Formula  Space group  Method  RPA atomic volume [Å3/atom]
LaIrIn2  No. 63  the RPA on the volume (on r2SCAN's orbitals)  23.08